Computed values

Calculations on a single interstitial Sn atom in a-TiO2 (+4 charge state, average over supercells) with HSE06 on r2SCAN geometries (remark: not checked against measurements; a learned potential made the glass; a lower path may be missing) yield an E_m for migration 10 Å away from the lowest-energy site of 3.03 eV.

With DD-PBE0 on r2SCAN geometries, we obtain for a single Y impurity in porous organosilicate glass (SiCOH) with methyl groups numbering two-thirds of the Si atoms (+1 charge state, average over supercells) (remark: not checked against measurements; the glass is a bond-switching model; a saddle is unconfirmed; a lower path may be missing) an E_m for migration 10 Å away from the lowest-energy site of 5.53 eV.